gas-phase ion-pair formation e⁻ + Ru(allyl)Br(CO)2 → Ru(allyl)(CO)2⁺ + Br⁻ + e⁻ by B2GP-PLYP-D3(BJ)//ωB97X-D3(BJ) (remark: not checked against measurements) -> 0 K thermochemical limit for the reaction 6.72 eV
the gas-phase dissociative electron attachment e⁻ + ZrF4(C2H4) → ZrF3(C2H4) + F⁻ by r²SCAN-D4//ωB97X-D3(BJ) (remark: not checked against measurements) -> 0 K thermochemical limit for the reaction 2.56 eV
gas-phase dissociative ionization e⁻ + InMe2(SiCl3) → InMe2 + SiCl3⁺ + 2 e⁻ by B2GP-PLYP-D3(BJ)//ωB97X-D3(BJ) (remark: not checked against measurements) -> 0 K thermochemical limit for the reaction 10.67 eV
gas-phase ion-pair formation e⁻ + Al(SiMe3)Cl → AlCl⁻ + SiMe3⁺ + e⁻ by PBE0-D3(BJ)//ωB97X-D3(BJ) (remark: not checked against measurements) -> 0 K thermochemical limit for the reaction 7.17 eV
F⁻ production by DEA to gas-phase RuF(OH) with Ru(OH) as the neutral fragment by B2GP-PLYP-D3(BJ)//ωB97X-D3(BJ) (remark: not checked against measurements) -> 0 K thermochemical limit for the reaction 1.77 eV
gas-phase dissociative electron attachment e⁻ + Si(allyl)(OMe)3 → Si(OMe)3⁻ + allyl by r²SCAN-D4//ωB97X-D3(BJ) (remark: not checked against measurements) -> 0 K thermochemical limit for the reaction 1.81 eV
gas-phase dissociative ionization e⁻ + InEt2(hmds) → InEt2⁺ + hmds + 2 e⁻, hmds: bis(trimethylsilyl)amido by ωB97M-V//ωB97X-D3(BJ) (remark: not checked against measurements) -> 0 K thermochemical limit for the reaction 9.39 eV
the gas-phase dissociative ionization e⁻ + Ga(NCO)3 → Ga(NCO)2⁺ + NCO + 2 e⁻ by B2GP-PLYP-D3(BJ)//ωB97X-D3(BJ) (remark: not checked against measurements) -> 0 K thermochemical limit for the reaction 12.34 eV
electron-impact cracking of CHCl₂I gas to CHClI⁺ + Cl + 2e⁻ by PBE0-D3(BJ)//ωB97X-D3(BJ) -> 0 K thermochemical limit for the reaction 11.11 eV
the gas-phase ion-pair formation e⁻ + RuF2(CO)2 → RuF2(CO)⁻ + CO⁺ + e⁻ by B2GP-PLYP-D3(BJ)//ωB97X-D3(BJ) (remark: not checked against measurements; a ground state's spin is unsure) -> 0 K thermochemical limit for the reaction 12.50 eV
gas-phase EI fragmentation pathway SiF₃(NH₂) + e⁻ → SiF₂(NH₂) + F⁺ + 2e⁻ by ωB97M-V//ωB97X-D3(BJ) (remark: not checked against measurements) -> 0 K thermochemical limit for the reaction 24.47 eV
the gas-phase dissociative ionization e⁻ + Ru(allyl)I(CO) → Ru(allyl)(CO) + I⁺ + 2 e⁻ by PBE0-D3(BJ)//ωB97X-D3(BJ) (remark: not checked against measurements; includes a large, rough spin-orbit shift) -> 0 K thermochemical limit for the reaction 13.28 eV